DFT results

* melt-quenched amorphous In0.8Al0.11Sn0.09O1.545: r2SCAN with HSE06's shift (remark: a learned potential made the glass) n at 633 nm 2.072